Compound; Space group; System; Functional; Remark; Result
gaseous Si(NMe2)(OH); -; name: (dimethylamido)(hydroxo)silicon; CCSD(T)//ωB97X-D3(BJ); not checked against measurements; "IP_vert 8.77 eV; adiabatic ionization potential 8.29 eV"
the aqueous cleavage of the In-O bond of In(OH)2(H2O)-OGa(OH)2(H2O) (a cluster model of an oxide of In, Ga, Zn or Sn, such as IGZO or ITO) by F⁻; -; 3 further explicit waters, etchant at 1 mol/L, a path on which the metal first binds the new group; ωB97M-V/C-PCM//B3LYP-D4; "this method missed its lab check; includes the metal's uptake of water; the metal may hold too few waters; forms with a further bridge, which can be much lower, were left out"; "reactant-complex free energy at 25 °C, referenced to the free reactants -47.1 kJ mol⁻¹; G_rel of the 1st TS (forming In–F bond, 25 °C, zero at separated reactants) -20.2 kJ mol⁻¹; G_rel of the intermediate after coordination of a new non-water ligand to the metal and before bond cleavage (25 °C, reference: separated reactants) -74.8 kJ mol⁻¹; relative free energy of TS2 at 25 °C (In-O cleavage, separated reactants taken as zero) -40.8 kJ mol⁻¹; ΔGPC relative to isolated reactants (T = 25 °C) -40.7 kJ mol⁻¹"
amorphous InGaZnO4 quenched at 3 K/ps; -; "O atom (bonded to 2 In and 1 Ga; 3.07 Å from the defect) at interstitial H (charge -1; as H on metal; nearest metals In at 1.7 Å, Zn at 2.5 Å, Ga at 2.7 Å, Ga at 2.7 Å and Ga at 3.6 Å)"; HSE06 on r2SCAN geometries; "such values missed their lab check; a learned potential made the glass; usually not the lowest form at this charge; includes a lasting rearrangement of the glass"; electric quadrupole coupling constant C_Q of the O-17 nucleus 5.15 MHz
reaction Al(CH3)3Cl* + Cu* → Al(CH3)2Cl* + Cu(CH3)* on Cu(111); -; -; harmonic transition-state theory on optB88-vdW//rev-vdW-DF2; "the same calculation in rev-vdW-DF2 missed its lab check on barriers; the saddle is only one stage's, and another may be higher; DFT didn't follow the whole path"; "log10 of the forward rate coefficient in s⁻¹ per surface site at 200 °C, for unit coverages of the reactants 11.8; log10 of the forward rate coefficient in s⁻¹ per surface site at 300 °C, for unit coverages of the reactants 11.9; log10 of the forward rate coefficient in s⁻¹ per surface site at 400 °C, for unit coverages of the reactants 11.9"
splitting of surface-bound CH3CH2OH into surface-bound CH3CHOH and one H adatom on Ru(0001) with C6H5C2H5 preadsorbed at an areal density of 1.3 nm⁻²; -; 1.59 nm² cell, PhEt: ethylbenzene; rev-vdW-DF2; not checked against measurements; reaction energy relative to isolated adsorbed species, without coadsorbate interactions -0.14 eV
stepped Si(001)-2x1:H surface, SB steps, no rebonding at the edge; -; "reaction SnCl4(g) + H* → SnCl3* + HCl(g) (exchange with a surface group; the two bonds swap partners) at a surface Si atom at a step's edge, 4.73 nm² slab cell"; rev-vdW-DF2//r2SCAN+rVV10; not checked against measurements; "Ea (relative to the adsorbed state) 1.51 eV; ETS − E(separated reactants) 1.14 eV; reverse reaction barrier relative to the adsorbed product state 1.49 eV; overall kinetic barrier for reaction and desorption (largest cumulative climb between any state and a later one) 1.51 eV"
wurtzite AlN; P63mc; Ge_Al center, charge -1, atom: Ge with 3 N at 2.02 Å, part of the defect; r2SCAN ΔSCF; such values missed their lab check; "Ge 2p BE shift referenced to the germanium-on-aluminum defect with charge +1 -2.61 eV; initial-state Ge 2p binding-energy shift with respect to the Ge_Al defect with charge +1 -2.41 eV; final-state contribution to the Ge 2p core-level shift relative to Ge on the Al site in charge state +1 -0.20 eV"
hydroxylated monoclinic ZrO2(-111), with 4.5 bridging OH per nm²; -; "H2O adsorbed on a full inhibitor layer of acetylacetone (enol) (bound by Hacac + OH* → C5H7O2* + H2O; 3.0 per nm²), 1.33 nm² cell"; optB88-vdW//r2SCAN+rVV10; r2SCAN+rVV10 missed its lab check on layers' densities and losses; energy of molecular adsorption, with negative values meaning bound -0.78 eV
BO* → B* + O* on Si-terminated tetragonal MoSi2(112); -; -; rev-vdW-DF2; "not checked against measurements; the surface itself rearranges; an adsorbed atom has sunk below the surface"; reaction energy relative to isolated adsorbed species, without coadsorbate interactions 0.17 eV
amorphous In-Ga-Zn oxide (In:Ga:Zn = 2:1:1); -; "O atom (bonded to 2 In, 1 Ga and 1 Zn; to 1 In, 1 Ga and 1 Zn without the defect; 3.88 Å from the defect) at interstitial H (charge -1; as H on metal; nearest metals In at 1.8 Å, Ga at 2.4 Å, In at 2.6 Å, In at 3.2 Å and Zn at 3.4 Å)"; LAK on r2SCAN geometries; "such values missed their lab check; a learned potential made the glass; usually not the lowest form at this charge; includes a lasting rearrangement of the glass"; electric quadrupole coupling constant C_Q of the O-17 nucleus 1.59 MHz
wurtzite ZnO; P63mc; F on O's site next to a vacancy of Zn, charge -1, atom: F with 3 Zn at 2.04 to 2.05 Å, part of the defect; PBEsol ΔSCF on r2SCAN geometries; such values missed their lab check, which had only other elements; F 1s BE shift referenced to the fluorine-on-oxygen defect with charge +1 -0.98 eV
Cu2O(100) with 5.6 bridging OH per 100 Å² (model for the native oxide on copper); -; pentakis(dimethylamido)tantalum adsorbed, surface cell area 1.43 nm², p = 10 Pa; transition-state theory on HSE06-D3(BJ)//r2SCAN+rVV10; not checked against measurements; log10 of the fractional coverage of physisorbed or chemisorbed intact molecules in equilibrium with the gas at 250 °C, not counting reactions -2.9
SiCl2I(a) → SiClI(a) + Cl(a) on the Si-terminated (110) face of Mo3Si; -; -; harmonic transition-state theory on RPBE//rev-vdW-DF2; -; "log10 of the forward rate constant in s⁻¹ at 200 °C 9.0; log10 of the forward rate constant in s⁻¹ at 300 °C 9.7; log10 of the forward rate constant in s⁻¹ at 400 °C 10.2; log10(k_rev/s⁻¹) at 300 °C, per site at unit coverages 10.4"
cyclo[C(CH2CH3)CH2CH2CH2CH2CH2]* + * → cyclo[C(CH2CH3)CH2CH2CH2CH2CH]* + H* over Mo(110); -; -; harmonic transition-state theory on RPBE//rev-vdW-DF2; -; "log10 of the forward rate constant in s⁻¹ at 200 °C 11.3; log10 of the forward rate constant in s⁻¹ at 300 °C 11.7; log10 of the forward rate constant in s⁻¹ at 400 °C 12.0; log10(k_rev/s⁻¹) at 300 °C, per site at unit coverages 6.0"
Al-terminated D022 Al3Ti(001) with a flat, clean surface; -; (1×1) surface cell; r2SCAN + Boltzmann transport; this method missed its lab check on pure metals; "1 − p, with p the Fuchs specularity parameter (0 for specular reflection) 0.232; thickness-normalised excess resistivity Δρ·d for one surface of a thick film 5.57 μΩ cm nm; surface diffuseness 1 − p of the unrelaxed structure (0 = fully specular) 0.235; (ρ_film − ρ0)·t/2 for a thick film with two identical, totally diffuse surfaces 24.00 μΩ cm nm"
Cl at an interstitial site in amorphous In-Ga-Zn oxide (In:Ga:Zn = 3:1:1 at. ratio); -; mean over sites, Fermi level at the conduction band minimum, against ½Cl2; HSE06; "a learned potential made the glass; not checked against measurements"; E^f (q = -1) -0.44 eV